## CeFeCoP2 (I-4m2), (100) surface, 7.5 Å film
PBE results
remark: doubtful
density of states N(E) averaged over approximately E_F ± 0.2 eV: 1.310 states/eV per atom

## ordered W₀.₅Mo₀.₅Se₂ (#12), nanosheet, 3-layer
PBE+D3(BJ) results
ionization potential (IP): 4.9 eV